GaN(10-10) (clean surface), etch step PF3(g) → F (on 1 Ga) + PF2 (on 1 Ga and 1 N), with the surface's Ga-N formed, and Ga-N parted (PF3 breaking its P-F bond), in-plane cell area of 0.99 nm²; r2SCAN+rVV10 (remark: the saddle covers only a later part of the step); fluorine–phosphorus separation in the transition state for the bond that breaks 1.75 Å